{"compound": "wurtzite ZnO", "space_group": "P6₃mc", "system": "substitutional iridium impurity at the zinc site (Ir_Zn), in the growth that favours it most, with chemical potentials relative to the elements of 0 eV for Ir and -1.86 eV for Zn", "method": "r²SCAN with HSE06 band edges", "remark": "an unsure finite-size correction; not checked against measurements", "defect formation energy of the +3 charge state for EF at the valence band edge [eV]": -0.70}
{"compound": "monoclinic HfO₂", "system": "substitutional iridium impurity at the hafnium site (Ir_Hf), in the growth that favours it most, with chemical potentials relative to the elements of -0.66 eV for Ir and -9.21 eV for Hf", "method": "r²SCAN with HSE06 band edges", "remark": "not checked against measurements", "defect formation energy of the -3 charge state for EF at the valence band edge [eV]": 13.07, "defect formation energy E^f for a mid-gap Fermi level [eV]": 1.74}
{"compound": "3C-SiC", "space_group": "F4̄3m", "system": "substitutional iodine impurity at the carbon site (I_C), in the growth that favours it most, with chemical potentials relative to the elements of -1.06 eV for I and -0.59 eV for C", "method": "r²SCAN with HSE06 band edges", "remark": "not converged with the cell's size; an unsure finite-size correction; not checked against measurements", "defect formation energy of the +3 charge state for EF at the valence band edge [eV]": 4.89, "defect formation energy of the +2 charge state for EF at the valence band edge [eV]": 6.31, "defect formation energy E^f for a mid-gap Fermi level [eV]": 8.23}
{"compound": "In3AlAs4", "space_group": "P-43m", "system": "B on Al's site, an ordered alloy, in the growth that favours it most, with chemical potentials relative to the elements of -0.24 eV for B and -1.22 eV for Al", "method": "r²SCAN+rVV10 with HSE06 band edges", "remark": "not checked against measurements", "defect formation energy of the 0 charge state for EF at the valence band edge [eV]": 1.44, "defect formation energy E^f for a mid-gap Fermi level [eV]": 1.44}
{"compound": "2H-MoS2", "space_group": "P63/mmc", "system": "Cu on Mo's site, in the growth that favours it most, with chemical potentials relative to the elements of -0.49 eV for Cu and -2.83 eV for Mo", "method": "r²SCAN+rVV10 with HSE06 band edges", "remark": "an unsure finite-size correction; not checked against measurements", "defect formation energy of the -4 charge state for EF at the valence band edge [eV]": 8.95}
{"compound": "trigonal YOF", "system": "substitutional boron impurity at the fluorine site (B_F), in the growth that favours it most, with chemical potentials relative to the elements of -0.64 eV for B and -5.94 eV for F", "method": "r²SCAN with HSE06 band edges", "remark": "not checked against measurements", "defect formation energy of the -3 charge state for EF at the valence band edge [eV]": 21.42}
{"compound": "ferroelectric NbLiO₃", "space_group": "R3c", "system": "ruthenium interstitial (Ruᵢ), in the growth that favours it most, with chemical potentials relative to the elements of 0 eV for Ru", "method": "r²SCAN with HSE06 band edges", "remark": "a lower state may be missing; not checked against measurements", "defect formation energy of the 0 charge state for EF at the valence band edge [eV]": 4.17}
{"compound": "tetragonal ZrO₂", "space_group": "P4₂/nmc", "system": "substitutional magnesium impurity at the zirconium site (Mg_Zr), in the growth that favours it most, with chemical potentials relative to the elements of -4.85 eV for Mg and -8.96 eV for Zr", "method": "r²SCAN with HSE06 band edges", "remark": "not checked against measurements", "defect formation energy of the +2 charge state for EF at the valence band edge [eV]": 1.12, "defect formation energy of the +1 charge state for EF at the valence band edge [eV]": 2.03, "defect formation energy of the 0 charge state for EF at the valence band edge [eV]": 2.80, "defect formation energy of the -1 charge state for EF at the valence band edge [eV]": 4.86, "defect formation energy of the -2 charge state for EF at the valence band edge [eV]": 5.90, "defect formation energy E^f for a mid-gap Fermi level [eV]": 0.19}
{"compound": "alpha-quartz SiO2", "space_group": "P3221", "system": "interstitial P, in the growth that favours it most, with chemical potentials relative to the elements of 0 eV for P", "method": "r²SCAN with HSE06 band edges", "remark": "a lower state may be missing; not checked against measurements", "defect formation energy of the +1 charge state for EF at the valence band edge [eV]": 1.31, "defect formation energy of the 0 charge state for EF at the valence band edge [eV]": 4.64, "defect formation energy of the -1 charge state for EF at the valence band edge [eV]": 9.91, "defect formation energy of the -2 charge state for EF at the valence band edge [eV]": 17.20, "defect formation energy E^f for a mid-gap Fermi level [eV]": 4.64}
{"compound": "wurtzite GaN", "space_group": "P63mc", "system": "Rh on Ga's site, in the growth that favours it most, with chemical potentials relative to the elements of -1.24 eV for Rh and -0.27 eV for Ga", "method": "r²SCAN with HSE06 band edges", "remark": "not checked against measurements", "defect formation energy of the +2 charge state for EF at the valence band edge [eV]": 3.12, "defect formation energy of the +1 charge state for EF at the valence band edge [eV]": 4.18, "defect formation energy of the 0 charge state for EF at the valence band edge [eV]": 5.83, "defect formation energy of the -1 charge state for EF at the valence band edge [eV]": 8.06, "defect formation energy of the -2 charge state for EF at the valence band edge [eV]": 11.90, "defect formation energy E^f for a mid-gap Fermi level [eV]": 5.79}
{"compound": "2H-MoTe₂", "space_group": "P6₃/mmc", "system": "substitutional indium impurity at the molybdenum site (In_Mo), in the growth that favours it most, with chemical potentials relative to the elements of -1.02 eV for In and -0.88 eV for Mo", "method": "r²SCAN+rVV10 with HSE06 band edges", "remark": "not checked against measurements", "defect formation energy of the 0 charge state for EF at the valence band edge [eV]": 3.16, "defect formation energy of the -1 charge state for EF at the valence band edge [eV]": 3.73, "defect formation energy of the -2 charge state for EF at the valence band edge [eV]": 4.72, "defect formation energy of the -3 charge state for EF at the valence band edge [eV]": 6.11, "defect formation energy E^f for a mid-gap Fermi level [eV]": 3.13}
{"compound": "monoclinic WO₃", "space_group": "P2₁/c", "system": "substitutional aluminum impurity at the tungsten site (Al_W), in the growth that favours it most, with chemical potentials relative to the elements of -6.62 eV for Al and -5.96 eV for W", "method": "r²SCAN with HSE06 band edges", "remark": "not checked against measurements", "defect formation energy of the +2 charge state for EF at the valence band edge [eV]": 1.64, "defect formation energy of the +1 charge state for EF at the valence band edge [eV]": 2.86, "defect formation energy of the 0 charge state for EF at the valence band edge [eV]": 4.12, "defect formation energy of the -3 charge state for EF at the valence band edge [eV]": 8.65}
{"compound": "cubic AlSb", "space_group": "F4̄3m", "system": "silicon interstitial (Siᵢ), in the growth that favours it most, with chemical potentials relative to the elements of 0 eV for Si", "method": "r²SCAN+rVV10 with HSE06 band edges", "remark": "a lower state may be missing; the defect may not keep this charge in a larger cell; an unsure finite-size correction; not checked against measurements", "defect formation energy of the +3 charge state for EF at the valence band edge [eV]": 2.65}
{"compound": "monoclinic Al₃YN₄", "space_group": "Cm", "system": "boron interstitial (Bᵢ), an ordered alloy, in the growth that favours it most, with chemical potentials relative to the elements of -0.43 eV for B", "method": "r²SCAN with HSE06 band edges", "remark": "a lower state may be missing; the guest may have taken a host atom's site; the host itself is unstable; the chemical potentials are unsure; an unsure finite-size correction; not checked against measurements", "defect formation energy of the +3 charge state for EF at the valence band edge [eV]": -5.26, "defect formation energy E^f for a mid-gap Fermi level [eV]": 0.31}
{"compound": "beta-Si₃N₄", "system": "substitutional selenium impurity at the nitrogen site (Se_N), on the 2c site with 3 Si neighbours at a mean 1.73 Å, in the growth that favours it most, with chemical potentials relative to the elements of -0.77 eV for Se and -2.23 eV for N", "method": "r²SCAN with HSE06 band edges", "remark": "not converged with the cell's size; not checked against measurements", "defect formation energy of the +2 charge state for EF at the valence band edge [eV]": 1.12, "defect formation energy of the +1 charge state for EF at the valence band edge [eV]": 1.65, "defect formation energy of the 0 charge state for EF at the valence band edge [eV]": 5.54, "defect formation energy of the -1 charge state for EF at the valence band edge [eV]": 9.24, "defect formation energy E^f for a mid-gap Fermi level [eV]": 4.53}
{"compound": "zircon-type HfSiO₄", "system": "substitutional lanthanum impurity at the hafnium site (La_Hf), in the growth that favours it most, with chemical potentials relative to the elements of -8.46 eV for La and -9.45 eV for Hf", "method": "r²SCAN with HSE06 band edges", "remark": "not checked against measurements", "defect formation energy of the -1 charge state for EF at the valence band edge [eV]": 4.47, "defect formation energy E^f for a mid-gap Fermi level [eV]": 0.85}
{"compound": "GaAl7N8", "space_group": "Cm", "system": "interstitial Si, an ordered alloy, in the growth that favours it most, with chemical potentials relative to the elements of -1.24 eV for Si", "method": "r²SCAN with HSE06 band edges", "remark": "a lower state may be missing; not checked against measurements", "defect formation energy of the +1 charge state for EF at the valence band edge [eV]": 7.09, "defect formation energy of the 0 charge state for EF at the valence band edge [eV]": 10.36, "defect formation energy of the -1 charge state for EF at the valence band edge [eV]": 14.60, "defect formation energy of the -2 charge state for EF at the valence band edge [eV]": 19.17}
{"compound": "zinc blende GaAs", "space_group": "F4̄3m", "system": "substitutional iron impurity at the gallium site (Fe_Ga), in the growth that favours it most, with chemical potentials relative to the elements of -0.04 eV for Fe and -0.73 eV for Ga", "method": "r²SCAN with HSE06 band edges", "remark": "the defect may not keep this charge in a larger cell; not checked against measurements", "defect formation energy of the +1 charge state for EF at the valence band edge [eV]": 1.42}
{"compound": "diamond-cubic Ge", "space_group": "Fd-3m", "system": "I on Ge's site, in the growth that favours it most, with chemical potentials relative to the elements of -1.06 eV for I and 0 eV for Ge", "method": "r²SCAN with HSE06 band edges", "remark": "an unsure finite-size correction; not checked against measurements", "defect formation energy of the +3 charge state for EF at the valence band edge [eV]": 4.15, "defect formation energy of the +2 charge state for EF at the valence band edge [eV]": 3.99, "defect formation energy of the +1 charge state for EF at the valence band edge [eV]": 4.22, "defect formation energy of the 0 charge state for EF at the valence band edge [eV]": 4.77, "defect formation energy of the -3 charge state for EF at the valence band edge [eV]": 7.48, "defect formation energy E^f for a mid-gap Fermi level [eV]": 4.60}
{"compound": "CuAu-ordered Ga₀.₅Al₀.₅As", "space_group": "P4̄m2", "system": "substitutional tungsten impurity at the aluminum site (W_Al), an ordered alloy, in the growth that favours it most, with chemical potentials relative to the elements of 0 eV for W and -1.09 eV for Al", "method": "r²SCAN with HSE06 band edges", "remark": "not checked against measurements", "defect formation energy of the +3 charge state for EF at the valence band edge [eV]": 2.34, "defect formation energy of the +2 charge state for EF at the valence band edge [eV]": 1.91, "defect formation energy of the +1 charge state for EF at the valence band edge [eV]": 1.76, "defect formation energy of the 0 charge state for EF at the valence band edge [eV]": 2.86, "defect formation energy of the -1 charge state for EF at the valence band edge [eV]": 4.49, "defect formation energy of the -2 charge state for EF at the valence band edge [eV]": 6.89}
{"compound": "HfZrO4", "space_group": "Cmmm", "system": "interstitial Cu, in the growth that favours it most, with chemical potentials relative to the elements of 0 eV for Cu", "method": "r²SCAN with HSE06 band edges", "remark": "a lower state may be missing; not checked against measurements", "defect formation energy of the +3 charge state for EF at the valence band edge [eV]": -3.91, "defect formation energy of the +2 charge state for EF at the valence band edge [eV]": -3.05, "defect formation energy of the +1 charge state for EF at the valence band edge [eV]": -0.87, "defect formation energy E^f for a mid-gap Fermi level [eV]": 1.78}
{"compound": "h-BN", "space_group": "P63/mmc", "system": "interstitial Mo, in the growth that favours it most, with chemical potentials relative to the elements of 0 eV for Mo", "method": "r²SCAN+rVV10 with HSE06 band edges", "remark": "a lower state may be missing; an unsure finite-size correction; not checked against measurements", "defect formation energy of the +3 charge state for EF at the valence band edge [eV]": 1.97, "defect formation energy of the +2 charge state for EF at the valence band edge [eV]": 1.17}
{"compound": "zinc blende CdS", "system": "substitutional tantalum impurity at the cadmium site (Ta_Cd), in the growth that favours it most, with chemical potentials relative to the elements of -0.63 eV for Ta and 0 eV for Cd", "method": "r²SCAN with HSE06 band edges", "remark": "not checked against measurements", "defect formation energy of the +2 charge state for EF at the valence band edge [eV]": -1.14, "defect formation energy of the +1 charge state for EF at the valence band edge [eV]": 0.36}
{"compound": "corundum (Al₂O₃)", "system": "substitutional bromine impurity at the oxygen site (Br_O), in the growth that favours it most, with chemical potentials relative to the elements of -1.67 eV for Br and -5.51 eV for O", "method": "r²SCAN with HSE06 band edges", "remark": "an unsure finite-size correction; not checked against measurements", "defect formation energy of the +3 charge state for EF at the valence band edge [eV]": 0.24}